| Crystal | Space group | Theory | Lowest ω_opt(Γ) (< 0 if imaginary) [1/cm] |
|---|---|---|---|
| Cs2SiBrI5 | I4mm | DFT (PBEsol) | 18.28 |
| Ba2TiPbO6 | Fm-3m | DFT (PBE) | 35.15 |